Computed values

compound & space group & method & result & experimental value \\
\hline
TaMoCN & P3m1 & DFT (r2SCAN) & V/N 10.7 Å^3/atom & - \\
Pd$_2$AuSbSn & P3m1 & BLYP & V/N 22.1 Å^3/atom & - \\
InP$_3$ (indium triphosphide) & R-3m & WC & density of states N(E) averaged over approximately E$_F$ ± 0.2 eV 0.130 states/eV per atom & - \\
hexagonal tantalum diboride & - & DFT (r2SCAN) & intrinsic resistivity at 300 K 11.7 μΩ·cm & resistivity = 33 μΩ cm (AlB2 type) \\